{"formula": "methylated amorphous SiO2 (a model of SiOCH), with 2.8 Si-CH3 and 1.4 OH per nm²", "case": "reaction O-H* + Ru(EtCp)2 → O-Ru(EtCp)* + EtCpH (Ru(EtCp)2 = bis(ethylcyclopentadienyl)ruthenium) at a full inhibitor layer of HCOOH (bound by HCOOH + OH* → CHO2* + H2O; 1.4 per nm²), less one molecule per cell,, 1.45 nm² cell", "xc": "r²SCAN+rVV10", "remark": "not checked against measurements; one patch of a glass that a learned potential made; the slab may have a lower form", "energy of the transition state with respect to the separated reactants [eV]": 1.84, "Ea from the adsorbed state [eV]": 2.50, "ΔETS = ETS(with inhibitor) − ETS(without inhibitor), best site on each surface [eV]": 0.66, "ΔEr for forming the adsorbed products from the non-interacting reactants [eV]": 1.08, "ΔE_rxn (separated reactants → separated products) [eV]": 2.52}